Computed values

Calculations on a Zn atom (bonded to 3 O; to 4 O without the defect; 2.44 Å from the defect) at an O vacancy (charge 0; the missing O was bonded to 2 Ga and 2 Zn; nearest metals Ga at 1.2 Å, Ga at 1.6 Å, Zn at 2.4 Å, Zn at 2.4 Å and Zn at 3.4 Å) in amorphous Ga-Zn oxide (Ga:Zn = 1:1) with DFT-r2SCAN (remark: not checked against measurements; a learned potential made the glass; with the core hole its sign may differ) yield a Zn 1s binding energy shift in the initial-state approximation, relative to the Zn mean in the pristine film of 0.90 eV and an initial-state ΔBE(Zn 1s) vs. the same atom without the defect of 0.66 eV.
With DFT-r2SCAN, we obtain for a Zn atom (bonded to 4 O; 2.23 Å from the defect) at an O vacancy with one H 4.2 Å away (charge -1; as H on metal; the missing O was bonded to 2 In, 1 Ga and 1 Zn; the metals nearest to the vacant site are In at 1.6 Å, In at 2.0 Å, Zn at 2.2 Å, Ga at 3.3 Å and Ga at 3.4 Å) in amorphous InGaZnO$_{4}$ (a-InGaZnO$_{4}$) (remark: not checked against measurements; a learned potential made the glass; metals trap two of the electrons, and in HSE06 such forms are almost never as stable as charge +1; without the cell's charged background, about 0.2 eV higher per unit of positive charge; with the core hole its sign may differ) a Zn 1s binding energy shift in the initial-state approximation, relative to the Zn mean in the pristine film of 0.05 eV and an initial-state ΔBE(Zn 1s) vs. the same atom without the defect of 0.27 eV.